Within HISS, interstitial O near the interface of amorphous Al2O3 on amorphous InGaZnO4 (6.0 Å into the amorphous InGaZnO4 from interface 2, bonded to 2 O at charge +2, bonded to 1 Ga + 3 In + 1 Zn at charge -2) (remark: one site in one model; a metastable level in HSE06; the defect moves or rebonds away from this site; not converged with the cell's size; the same calculation in HSE06 missed its lab check) is found to have a transition level above valence band of amorphous InGaZnO4 (+1/0) of 1.46 eV.
Within r²SCAN, N-on-O substitutional defect near the amorphous SiO2/amorphous InGaZnO4 heterointerface (distance from interface 1 into the amorphous InGaZnO4: 1.3 Å) (remark: one site in one model; a metastable level in HSE06; the glass itself may hold the carrier; the same calculation in HSE06 missed its lab check) is found to have a transition level above valence band of amorphous InGaZnO4 (+1/0) of 0.33 eV and a transition level above valence band of amorphous InGaZnO4 (0/-1) of 1.31 eV.